Formula; Case; Method; Remark; Core-level O 1s binding-energy shift (relative to its element's mean in the defect-free film) [eV]
amorphous GaZnO_x (Ga/Zn = 5/1); "O atom (of a hydroxyl; neighbours Ga at 1.88 Å (which has 4 O), Ga at 1.99 Å (5 O); H at 0.974 Å; 0.97 Å from the defect) at an O vacancy holding two H (charge +2; as one H on metal and a hydroxyl; the missing O was bonded to 3 Ga; nearest metals Ga at 1.8 Å, Ga at 1.9 Å, Ga at 2.2 Å, Ga at 3.4 Å and Ga at 3.7 Å)"; r2SCAN ΔSCF; "a learned potential made the glass; without the cell's charged background, about 0.2 eV higher per unit of positive charge"; 1.66
amorphous Ga-Zn oxide (Ga:Zn = 1:5); "O atom (neighbours Ga at 1.90 Å (which has 3 O), Zn at 2.00 Å (4 O), Zn at 2.00 Å (4 O), Zn at 2.03 Å (4 O); 2.86 Å from the defect) at an O vacancy holding one H (charge -1; as H on metal; the missing O was bonded to 1 Ga and 2 Zn; nearest metals Zn at 1.8 Å, Zn at 2.1 Å, Zn at 2.7 Å, Zn at 2.7 Å and Ga at 2.9 Å)"; LAK ΔSCF on r2SCAN geometries; "not checked against measurements; a learned potential made the glass; metals trap two of the electrons, and in HSE06 such forms are almost never as stable as charge +1; without the cell's charged background, about 0.2 eV higher per unit of positive charge"; 0.00
amorphous InZnO_x (In/Zn = 2/1); "O atom (neighbours Zn at 1.93 Å (which has 4 O), In at 2.10 Å (5 O), In at 2.11 Å (4 O); 2.45 Å from the defect) at interstitial H (charge -1; as H on metal; nearest metals Zn at 1.7 Å, In at 2.0 Å, Zn at 2.7 Å, In at 2.8 Å and In at 3.2 Å)"; HSE06 ΔSCF on r2SCAN geometries; "not checked against measurements; a learned potential made the glass; usually not the lowest form at this charge; without the cell's charged background, about 0.2 eV higher per unit of positive charge"; -0.38
amorphous mixed oxide of indium, gallium and zinc in the atomic proportions 4:1:1; "O atom (neighbours Ga at 1.94 Å (which has 4 O), Ga at 1.98 Å (3 O), In at 2.23 Å (6 O), In at 2.41 Å (5 O); 1.71 Å from the defect) at an O vacancy (charge 0; the missing O was bonded to 1 In and 2 Ga; nearest metals Ga at 1.4 Å, In at 1.9 Å, Ga at 2.0 Å, In at 3.5 Å and In at 3.6 Å)"; LAK ΔSCF on r2SCAN geometries; "not checked against measurements; a learned potential made the glass"; 0.82